Crystal, Case, Theory, Remark, Electric quadrupole interaction constant C_Q(⁶⁷Zn) [MHz]
InGaZnO4 in the amorphous phase, "Zn atom (bonded to 3 O; to 4 O without the defect; 2.38 Å from the defect) at interstitial H (charge -1; as a hydroxyl; nearest metals Zn at 2.4 Å, Ga at 2.4 Å, Zn at 2.5 Å, In at 2.7 Å and In at 2.8 Å)", HSE06 on r2SCAN geometries, "such values missed their lab check; a learned potential made the glass; metals trap two of the electrons, and in HSE06 such forms are almost never as stable as charge +1", 48.7